Computed values

[RPBE] H adatom on clean Co(0001), surface coverage 1.19 /nm²: length of the shortest adsorbate-to-surface H-Co bond = 1.76 angstrom
[rev-vdW-DF2] atomic H adsorbed on Al/Co-terminated CoAl(110): d(H_ads–Co_surf), shortest = 1.69 angstrom